Simulation summary

[G0W0@ωB97X-D3(BJ)//ωB97X-D3(BJ)] gaseous IF7, name: iodine heptafluoride (remark: not checked against measurements): electron binding energy of occupied level 8, numbered downward from the highest with degenerate levels taken together = 21.1 eV, electron binding energy of occupied level 9, numbered downward from the highest with degenerate levels taken together = 21.7 eV, electron binding energy of occupied level 10, numbered downward from the highest with degenerate levels taken together = 26.6 eV, electron binding energy of occupied level 11, numbered downward from the highest with degenerate levels taken together = 37.2 eV, electron binding energy of occupied level 12, numbered downward from the highest with degenerate levels taken together = 38.8 eV, electron binding energy of occupied level 13, numbered downward from the highest with degenerate levels taken together = 40.0 eV
[G0W0@ωB97X-D3(BJ)//ωB97X-D3(BJ)] gaseous SbHMe2, name: hydridodimethylantimony (remark: not checked against measurements): electron binding energy of occupied level 8, numbered downward from the highest with degenerate levels taken together = 22.8 eV
[G0W0@ωB97X-D3(BJ)//ωB97X-D3(BJ)] gaseous AlCl2(OH), name: dichloro(hydroxo)aluminium (remark: not checked against measurements): electron binding energy of occupied level 8, numbered downward from the highest with degenerate levels taken together = 15.2 eV, electron binding energy of occupied level 9, numbered downward from the highest with degenerate levels taken together = 18.1 eV, electron binding energy of occupied level 10, numbered downward from the highest with degenerate levels taken together = 25.4 eV, electron binding energy of occupied level 11, numbered downward from the highest with degenerate levels taken together = 31.4 eV
[G0W0@ωB97X-D3(BJ)//ωB97X-D3(BJ)] gaseous In(C5Me5)Me2, name: dimethyl(pentamethylcyclopentadienyl)indium (remark: not checked against measurements): electron binding energy of occupied level 8, numbered downward from the highest with degenerate levels taken together = 13.5 eV, electron binding energy of occupied level 9, numbered downward from the highest with degenerate levels taken together = 13.8 eV, electron binding energy of occupied level 10, numbered downward from the highest with degenerate levels taken together = 14.3 eV, electron binding energy of occupied level 11, numbered downward from the highest with degenerate levels taken together = 14.4 eV, electron binding energy of occupied level 12, numbered downward from the highest with degenerate levels taken together = 14.9 eV, electron binding energy of occupied level 13, numbered downward from the highest with degenerate levels taken together = 15.0 eV
[G0W0@ωB97X-D3(BJ)//ωB97X-D3(BJ)] gaseous InCl2(NiPr2), name: dichloro(diisopropylamido)indium (remark: not checked against measurements): electron binding energy of occupied level 8, numbered downward from the highest with degenerate levels taken together = 12.3 eV, electron binding energy of occupied level 9, numbered downward from the highest with degenerate levels taken together = 12.4 eV, electron binding energy of occupied level 10, numbered downward from the highest with degenerate levels taken together = 12.9 eV, electron binding energy of occupied level 11, numbered downward from the highest with degenerate levels taken together = 13.3 eV, electron binding energy of occupied level 12, numbered downward from the highest with degenerate levels taken together = 14.0 eV, electron binding energy of occupied level 13, numbered downward from the highest with degenerate levels taken together = 14.4 eV
[G0W0@ωB97X-D3(BJ)//ωB97X-D3(BJ)] gaseous TeH(NEtMe), name: (ethylmethylamido)hydridotellurium (remark: not checked against measurements): electron binding energy of occupied level 8, numbered downward from the highest with degenerate levels taken together = 14.7 eV, electron binding energy of occupied level 9, numbered downward from the highest with degenerate levels taken together = 15.2 eV, electron binding energy of occupied level 10, numbered downward from the highest with degenerate levels taken together = 15.7 eV, electron binding energy of occupied level 11, numbered downward from the highest with degenerate levels taken together = 16.0 eV, electron binding energy of occupied level 12, numbered downward from the highest with degenerate levels taken together = 18.7 eV, electron binding energy of occupied level 13, numbered downward from the highest with degenerate levels taken together = 20.7 eV
[G0W0@ωB97X-D3(BJ)//ωB97X-D3(BJ)] gaseous GaMe3(NMe3), name: trimethyl(trimethylamine)gallium (remark: not checked against measurements): electron binding energy of occupied level 8, numbered downward from the highest with degenerate levels taken together = 16.8 eV, electron binding energy of occupied level 9, numbered downward from the highest with degenerate levels taken together = 17.3 eV, electron binding energy of occupied level 10, numbered downward from the highest with degenerate levels taken together = 20.6 eV, electron binding energy of occupied level 11, numbered downward from the highest with degenerate levels taken together = 20.9 eV, electron binding energy of occupied level 12, numbered downward from the highest with degenerate levels taken together = 21.4 eV, electron binding energy of occupied level 13, numbered downward from the highest with degenerate levels taken together = 23.9 eV
[G0W0@ωB97X-D3(BJ)//ωB97X-D3(BJ)] gaseous Zn(O2CH)2, name: bis(formato)zinc (remark: not checked against measurements): electron binding energy of occupied level 8, numbered downward from the highest with degenerate levels taken together = 17.4 eV, electron binding energy of occupied level 9, numbered downward from the highest with degenerate levels taken together = 18.0 eV, electron binding energy of occupied level 10, numbered downward from the highest with degenerate levels taken together = 18.1 eV, electron binding energy of occupied level 11, numbered downward from the highest with degenerate levels taken together = 18.4 eV, electron binding energy of occupied level 12, numbered downward from the highest with degenerate levels taken together = 18.5 eV, electron binding energy of occupied level 13, numbered downward from the highest with degenerate levels taken together = 20.9 eV
[G0W0@ωB97X-D3(BJ)//ωB97X-D3(BJ)] gaseous GaMe3(OH2), name: aquatrimethylgallium (remark: not checked against measurements): electron binding energy of occupied level 8, numbered downward from the highest with degenerate levels taken together = 21.2 eV, electron binding energy of occupied level 9, numbered downward from the highest with degenerate levels taken together = 21.7 eV, electron binding energy of occupied level 10, numbered downward from the highest with degenerate levels taken together = 24.7 eV, electron binding energy of occupied level 11, numbered downward from the highest with degenerate levels taken together = 33.7 eV
[G0W0@ωB97X-D3(BJ)//ωB97X-D3(BJ)] gaseous SeHEt, name: ethylhydridoselenium (remark: not checked against measurements): electron binding energy of occupied level 8, numbered downward from the highest with degenerate levels taken together = 20.1 eV, electron binding energy of occupied level 9, numbered downward from the highest with degenerate levels taken together = 22.3 eV, electron binding energy of occupied level 10, numbered downward from the highest with degenerate levels taken together = 25.0 eV
[G0W0@ωB97X-D3(BJ)//ωB97X-D3(BJ)] gaseous GaCl3(NCMe), name: (acetonitrile)trichlorogallium (remark: not checked against measurements): electron binding energy of occupied level 8, numbered downward from the highest with degenerate levels taken together = 17.8 eV, electron binding energy of occupied level 9, numbered downward from the highest with degenerate levels taken together = 19.3 eV, electron binding energy of occupied level 10, numbered downward from the highest with degenerate levels taken together = 23.9 eV, electron binding energy of occupied level 11, numbered downward from the highest with degenerate levels taken together = 24.6 eV, electron binding energy of occupied level 12, numbered downward from the highest with degenerate levels taken together = 26.7 eV, electron binding energy of occupied level 13, numbered downward from the highest with degenerate levels taken together = 27.1 eV
[G0W0@ωB97X-D3(BJ)//ωB97X-D3(BJ)] gaseous ZnH(tBu), name: (tert-butyl)hydridozinc (remark: not checked against measurements): electron binding energy of occupied level 8, numbered downward from the highest with degenerate levels taken together = 16.6 eV, electron binding energy of occupied level 9, numbered downward from the highest with degenerate levels taken together = 16.8 eV, electron binding energy of occupied level 10, numbered downward from the highest with degenerate levels taken together = 18.1 eV, electron binding energy of occupied level 11, numbered downward from the highest with degenerate levels taken together = 22.1 eV, electron binding energy of occupied level 12, numbered downward from the highest with degenerate levels taken together = 25.0 eV
[G0W0@ωB97X-D3(BJ)//ωB97X-D3(BJ)] gaseous SnMe3(GeH3), name: (germyl)trimethyltin (remark: not checked against measurements): electron binding energy of occupied level 8, numbered downward from the highest with degenerate levels taken together = 21.9 eV, electron binding energy of occupied level 9, numbered downward from the highest with degenerate levels taken together = 22.4 eV
[G0W0@ωB97X-D3(BJ)//ωB97X-D3(BJ)] gaseous InMe(OH2), name: aqua(methyl)indium (remark: not checked against measurements): electron binding energy of occupied level 8, numbered downward from the highest with degenerate levels taken together = 20.9 eV, electron binding energy of occupied level 9, numbered downward from the highest with degenerate levels taken together = 23.3 eV, electron binding energy of occupied level 10, numbered downward from the highest with degenerate levels taken together = 23.4 eV, electron binding energy of occupied level 11, numbered downward from the highest with degenerate levels taken together = 33.1 eV
[G0W0@ωB97X-D3(BJ)//ωB97X-D3(BJ)] gaseous AlMe3(NMe3), name: trimethyl(trimethylamine)aluminium (remark: not checked against measurements): electron binding energy of occupied level 8, numbered downward from the highest with degenerate levels taken together = 16.9 eV, electron binding energy of occupied level 9, numbered downward from the highest with degenerate levels taken together = 17.5 eV, electron binding energy of occupied level 10, numbered downward from the highest with degenerate levels taken together = 20.9 eV, electron binding energy of occupied level 11, numbered downward from the highest with degenerate levels taken together = 21.0 eV, electron binding energy of occupied level 12, numbered downward from the highest with degenerate levels taken together = 23.9 eV, electron binding energy of occupied level 13, numbered downward from the highest with degenerate levels taken together = 29.9 eV
[G0W0@ωB97X-D3(BJ)//ωB97X-D3(BJ)] gaseous AlMe(OMe)2, name: dimethoxo(methyl)aluminium (remark: not checked against measurements): electron binding energy of occupied level 8, numbered downward from the highest with degenerate levels taken together = 15.4 eV, electron binding energy of occupied level 9, numbered downward from the highest with degenerate levels taken together = 15.8 eV, electron binding energy of occupied level 10, numbered downward from the highest with degenerate levels taken together = 16.5 eV, electron binding energy of occupied level 11, numbered downward from the highest with degenerate levels taken together = 22.0 eV, electron binding energy of occupied level 12, numbered downward from the highest with degenerate levels taken together = 22.2 eV, electron binding energy of occupied level 13, numbered downward from the highest with degenerate levels taken together = 30.4 eV